First-principles data

WMo2VSe8 (space group Pmm2) by r2SCAN-L → average DOS within approximately ±0.4 eV of the Fermi level 0.347 states/eV per atom
PuNi2Si2 (space group I4/mmm), neutral Pu vacancy, 40-atom cell by r²SCAN → average DOS within approximately ±0.4 eV of the Fermi level 0.953 states/eV per atom, spin polarization around the Fermi energy 0.44 %, total spin magnetic moment of the cell 4.499 μ_B, maximum local spin moment 4.981 μ_B
MgY3O (space group C2/m) by r²SCAN → average DOS within approximately ±0.4 eV of the Fermi level 0.600 states/eV per atom
PdRh2Sb (space group I4/mmm, No. 139), Pt_Rh defect, sublattice concentration 1/16 by GGA-PBEsol → average DOS within approximately ±0.4 eV of the Fermi level 0.909 states/eV per atom
TaIr2Co (space group Ama2) by r²SCAN → average DOS within approximately ±0.4 eV of the Fermi level 0.565 states/eV per atom
SnAsTe3 (space group P-1, No. 2), I_Te defect (4-fold site), sublattice concentration 1/18 by r²SCAN → average DOS within approximately ±0.4 eV of the Fermi level 0.352 states/eV per atom
Chevrel-phase Mo6LaSe8, P_Se defect (4-fold site), sublattice concentration 1/16 by r²SCAN → average DOS within approximately ±0.4 eV of the Fermi level 0.354 states/eV per atom
Ba4O3 (space group R-3m), Sr substituting for Ba (3-fold site), 1 in 16 by vdW-DF2 → average DOS within approximately ±0.4 eV of the Fermi level 0.479 states/eV per atom
La26As13Te12Br (space group R3, No. 146) by r²SCAN → average DOS within approximately ±0.4 eV of the Fermi level 0.505 states/eV per atom
Ta2WMoP4 (space group P-6m2) by r2SCAN+D3(BJ) → average DOS within approximately ±0.4 eV of the Fermi level 0.409 states/eV per atom
FeV3Hf2 (space group R-3m, No. 166), Sc_Hf defect, sublattice concentration 1/8 by SOGGA → average DOS within approximately ±0.4 eV of the Fermi level 1.098 states/eV per atom
IrMgP (space group P-62m, No. 189) by r²SCAN → average DOS within approximately ±0.4 eV of the Fermi level 0.224 states/eV per atom